| compound | symmetry | system | theory | remark | result |
|---|---|---|---|---|---|
| rhombohedral LAO | - | Sr_La–N_O, q = +2 | r2SCAN meta-GGA | such values missed their lab check, which had only other elements | initial-state Al 2p binding-energy shift from the perfect crystal (one atom 2.3 Å from the defect's centre) 0.09 eV; initial-state Al 2p binding-energy shift from the perfect crystal (one atom 2.7 Å from the defect's centre) 0.31 eV; initial-state La 3d binding-energy shift from the perfect crystal (one atom 2.9 Å from the defect's centre) -0.47 eV |
| α-aluminum oxide | R-3c | Mg_Al–Cl_O, q = 0 | r2SCAN meta-GGA | such values missed their lab check, which had only other elements | initial-state Al 2p binding-energy shift from the perfect crystal (one atom 2.3 Å from the defect's centre) 0.16 eV; initial-state Al 2p binding-energy shift from the perfect crystal (one atom 2.4 Å from the defect's centre) 0.06 eV; initial-state Al 2p binding-energy shift from the perfect crystal (one atom 3.0 Å from the defect's centre) 0.19 eV; initial-state Al 2p binding-energy shift from the perfect crystal (one atom 3.4 Å from the defect's centre) -0.13 eV; initial-state Al 2p binding-energy shift from the perfect crystal (one atom 4.4 Å from the defect's centre) -0.20 eV |